GdCd4O10B3 (Cm) / vdW-DF-cx / formation energy: -2.08 eV/atom